First-principles data

crystal & space group & system & functional & true shear stress (at 1.4% shear strain) [GPa] & true shear stress (at 3.5% shear strain) [GPa] & true shear stress (at 7% shear strain) [GPa] & true shear stress (at 10.5% shear strain) [GPa] & true shear stress (at 14% shear strain) [GPa] & true shear stress (at 17.5% shear strain) [GPa] \\
\hline
tetragonal Ti₂N & P4₂/mnm & anti-rutile-type structure, in shear on (010) along [001], other stresses relaxed & GGA-PBEsol & 2.10 & 5.21 & 10.3 & 15.0 & 18.9 & 21.1 \\
hexagonal VSi₂ & P6₂22 & C40-type structure, fully relaxed shear deformation in the (112̄1)[1̄21̄3̄] system & r²SCAN & 2.22 & 5.52 & 10.8 & 15.5 & 19.4 & 22.1 \\